Compound & Case & Method & Remark & Intrinsic-atomic-orbital (IAO) charge of C (ground state) [e] \\
\hline
SiO2 on the basal planes of 4H-SiC & C atom (bonded to 1 C at 1.66 Å and 3 Si at 1.91 to 1.94 Å; bonded to the added C; 6.4 Å into the 4H-SiC from the interface at the Si face (0001) of 4H-SiC) at C on Si's site (charge 0; 5.8 Å into the 4H-SiC from the interface at the Si face (0001) of 4H-SiC) in a stack & DFT-HSE06 & one small model of the interface & -0.76 \\